First-principles data

Formula; Space group; Functional; Volume per atom [Å³ per atom]
Hf2SeS; Imm2, no. 44; GGA-PBEsol; 18
ScGe2TaO6; Fm-3m, no. 225; GGA-PBEsol; 13